DFT results

| formula | case | theory | remark | log10 of the net rate per site in s⁻¹ at 150 °C, ignoring competing reactions | log10 of the net rate per site in s⁻¹ at 250 °C, ignoring competing reactions | log10 of the net rate per site in s⁻¹ at 350 °C, ignoring competing reactions | log10 of the net rate per site in s⁻¹ at 450 °C, ignoring competing reactions |
|---|---|---|---|---|---|---|---|
| amorphous HfO2 film surface with an areal OH density of 6.7/nm² | reaction C6H6N* + H2O → aniline + OH* at a full inhibitor layer of aniline (bound by aniline + OH* → C6H6N* + H2O; 4.2 per nm²), 1.19 nm² cell, gas at 10 Pa | transition-state theory on optB88-vdW//r2SCAN+rVV10 | r2SCAN+rVV10 missed its lab check on layers' densities and losses; a higher saddle may lie on the way; one patch of a glass that a learned potential made; the loss may only thin the layer | 3.6 | 3.0 | 2.7 | 2.4 |